Calculated properties

formula  space group  expt.  functional  result
Ag3LiBr4  Pm-3m  -  PBEsol  density 6.004 g/cm^3; average nearest-neighbor distance ⟨dNN⟩ 2.822 Å; unit-cell parameter a 5.644 Å; mean interatomic distance between silver and its 6 nearest neighbouring atoms 2.822 Å; mean interatomic distance between lithium and its 6 nearest neighbouring atoms 2.822 Å
delafossite CuYO2  R-3m  a = 3.533, c = 17.136 Å (delafossite)  PBEsol  density 5.093 g/cm^3; average nearest-neighbor distance ⟨dNN⟩ 1.919 Å; unit-cell parameter a 3.510 Å; c-axis length 16.91 Å; average distance from the Y site to its 6 nearest neighbors 2.266 Å